DFT results

RhZnSr2O6 (I4/m) was studied in r²SCAN, where its slope of E_g versus pressure equals -5.4 meV/GPa, its calculated volume deformation potential of the band gap a_V equals 0.80 eV, its calculated slope of the minimum direct gap vs. ln(V/V_0) equals -0.73 eV, its relative change in magnetic moment per unit volumetric strain, (dM/M)/(dV/V) equals 0.13 and its hydrostatic bulk modulus equals 146 GPa.